aqueous [Y(SO4)2(H2O)7]⁻ ion, capped square antiprismatic, singlet, ligand bound by 2 sulfuryl O; ligand, in any protonation state: sulfate
functional: ωB97M-V/SMD//B3LYP-D4 with no outer waters
lowest Wiberg bond order from Y to the ligand's sulfuryl O: 0.30
highest Wiberg bond order from Y to the ligand's sulfuryl O: 0.40
lowest Wiberg index between yttrium and an aqua ligand: 0.24
max Wiberg BO for Y–aqua bonds: 0.34